First-principles data

revM06 predicts that chalcopyrite GaAlAs2 [I-42d] has a calculated lowest direct band-gap energy E_dir of 3.318 eV.
LDA gives Pb4CdTe5 [Immm] (remark: doubtful: it includes the strain energy of another functional's geometry) a formation energy per atom of -0.3 eV/atom.